Cd2HgZnS4 in Amm2 was studied in r²SCAN, where its lowest q = 0 optical phonon frequency ν_opt (minus sign if imaginary) equals 24.41 cm-1, its κ_l,avg (300 K) equals 1.982 W/(m·K) and its orientation-averaged phonon thermal conductivity at 300 K for isotopically pure material equals 2.019 W/(m·K).
BaCaS2O8 in R-3 was studied in r2SCAN+D4, where its cell volume per atom equals 14 A^3/atom.
Within vdW-DF3-opt2, Cu3VS3Se in R3m (uniaxial ε_[11-20] = +1.5%, ε_⊥ = 0) is found to have a ΔE vs. the undeformed cell of 0.519 meV/atom and a σ (uniaxial, tension positive) of 1.151 GPa.
Fe5Al3 in Im-3m was studied in GGA-PBEsol, where its lowest q = 0 optical phonon frequency ν_opt (minus sign if imaginary) equals 137.4 cm-1.
Within EAM (force field), hcp Ag in P63/mmc (+2.25% shear strain between [11-20] and [0001]) is found to have a lowest q = 0 optical phonon frequency ν_opt (minus sign if imaginary) of 77.43 cm-1.
Ir2Si in P-62m was studied in HSE06, where its lowest q = 0 optical phonon frequency ν_opt (minus sign if imaginary) equals -63.88 cm-1.
BaCuSn in P63/mmc was studied in r²SCAN (remark: without LO-TO splitting), where its highest Γ-point phonon frequency equals 175 cm-1.
Within r2SCAN+D3(BJ), CdI2-type hafnium diselenide (under uniaxial strain of +1% in the [0001] direction) (remark: without LO-TO splitting) is found to have a highest Γ-point phonon frequency of 223 cm-1.
Within r²SCAN, Hf3ZrIr4As4 in P-43m is found to have a cell volume per atom of 19 A^3/atom.
TlInBi2S4 in R-3m (1 + 1 superlattice) was studied in AM05, where its cell volume per atom equals 26 A^3/atom.
Within WC, Na2LaBiTe2S2 in P2/m (remark: doubtful) is found to have an electron band mass of 0.22 mₑ.
Ti2TaAu in Ama2 (fixed Ti2VAu cell) was studied in r2SCAN+SOC (remark: doubtful: the average over energy may be far from the value at the Fermi level itself, and can even change the other way), where its density of electronic states g(E) within roughly 0.2 eV on either side of the Fermi level equals 0.604 states/eV per atom.